First-principles data

Calculations on Al on Ga's site next to Ca on Ga's site in β-Ga2O3 (C2/m) (charge 0, spin 1/2, on the Ga site with 6 O at a mean 2.00 Å and the Ga site with 6 O at a mean 2.00 Å, about C1 symmetry, nucleus: Al with 6 O at 1.88 to 1.96 Å, part of the defect, 1.96 Å from the atom with the most spin) with HSE06 (remark: the isotropic part lacks core polarization) yield an isotropic ²⁷Al hyperfine coupling a of -16.6 MHz and an axial ²⁷Al hyperfine coupling b (A∥ = a + 2b) of 1.20 MHz. With PBEsol on HSE06 geometries, we obtain for the v_O-P_Si associate in zircon-type HfO₄Si (charge 0, spin 1/2, about Cs symmetry, nucleus: P with 3 O at 1.61 to 1.64 Å, part of the defect, 3.06 Å from the atom with the most spin) (remark: this charge is never the stable one) a net spin on the atom (in its Voronoi cell) of 0.143 electrons.